First-principles data

| Compound | Symmetry | Case | Method | Mean Cu 2p3/2 core-electron binding energy (CEBE) neglecting final-state effects [eV] | Initial-state ΔEB of Cu 2p3/2 (max − min over sites) [eV] |
|---|---|---|---|---|---|
| Cu3SbSe4 | #121 | element: Cu | r2SCAN, initial state alone | 931.84 | 0.00 |